Computed values

r²SCAN+rVV10 predicts that the reaction H(g) → H(surface) on Si(100) slab with H surface coverage of 1.7 atoms per square nanometre, built from the bare p(2×2) surface with buckled dimers (1.18 nm² slab cell) (remark: this method missed its lab check on metals) has a mean energy change of the reaction on going from zero to this coverage of -3.38 eV.
RPA@PBEsol//r²SCAN+rVV10 predicts that the reaction HCl(g) → HCl(surface, split or whole) on amorphous HfO2 with 6.7 OH per nm², after adsorbing 0.8 HCl per nm² (1.20 nm² cell) (remark: not checked against measurements; a rebuilt layer, which a real surface needn't reach; one patch of a glass that a learned potential made) has a mean energy change of the reaction on going from zero to this coverage of -1.58 eV.
rev-vdW-DF2//r²SCAN+rVV10 gives the reaction H2O(g) → O(surface) + H2(g) on Cu(110) + 8.4 O/nm² (adsorbed on the bare surface) (0.72 nm² slab cell) (remark: r2SCAN+rVV10 missed its lab check; a rebuilt layer, which a real surface needn't reach) a mean energy change of the reaction on going from zero to this coverage of 0.55 eV.
r²SCAN+rVV10 gives the reaction HF(g) → HF(surface, split or whole) on AlN(10-10), with one OH on each top Al and one H on each top N, after adsorbing 1.1 HF per nm² (0.93 nm² slab cell) (remark: not checked against measurements; a rebuilt layer, which a real surface needn't reach; the starting surface has a lower form) a mean energy change of the reaction on going from zero to this coverage of -2.46 eV.
r²SCAN+rVV10 predicts that the reaction N(surface) + 3/2 F2(g) → 3 F(surface) + 1/2 N2(g) on reconstructed, initially clean β-Si3N4(0001) slab with 3 F substituted for each of 1.3 N atoms per nm² (1.50 nm² slab cell) (remark: not checked against measurements; a rebuilt layer, which a real surface needn't reach; its edge-sharing tetrahedra may be unusually reactive) has a mean energy change of the reaction on going from zero to this coverage of -16.35 eV.
r²SCAN+rVV10 predicts that the reaction Br(g) → Br(surface) on Al(111) + 10.9 Br/nm² (adsorbed on the bare surface) (0.83 nm² slab cell) (remark: this method missed its lab check; a rebuilt layer, which a real surface needn't reach) has a mean energy change of the reaction on going from zero to this coverage of -3.08 eV.